DFT results

Compound  Symmetry  Theory  Remark  Highest optical phonon frequency at Γ [cm⁻¹]
Al$_{3}$CuPd$_{4}$  P4/mmm, No. 123  PBEsol  without LO-TO splitting  319
Pd$_{3}$NbZr$_{4}$  P4/mmm, No. 123  PET-MAD-S 1.6 (machine-learned potential)  without LO-TO splitting  207
NiTaTi$_{2}$  P4/mmm, No. 123  SOGGA  doubtful: it relaxed to a cell whose proportions differ from the given one's by over 8%; without LO-TO splitting  270
Ni$_{2}$Zr$_{2}$GeSb  I$\bar{4}$2d, No. 122  SevenNet-l3i5 (machine-learned potential)  without LO-TO splitting  244
Fe$_{2}$Y$_{5}$  C2/c, No. 15  MACE-MPA-0 (machine-learned potential)  without LO-TO splitting  175
CuRbFCl$_{2}$  I4/mcm, No. 140  PBEsol  without LO-TO splitting  431
NiCo$_{2}$Mo$_{3}$Si$_{3}$  P3m1, No. 156  PBEsol  without LO-TO splitting  368
VNbO$_{5}$  P2$_{1}$/m, No. 11  PBEsol  without LO-TO splitting  976